Computed values

| Compound | Symmetry | Theory | Mean density of states in a window of roughly ±0.2 eV centred on EF [states/eV per atom] | Spin polarisation near the Fermi level [%] | Highest spin moment of any atom [μB] |
|---|---|---|---|---|---|
| V4Ru3Co | P4/mmm | DFT (r2SCAN) | 0.897 | 63.12 | 1.388 |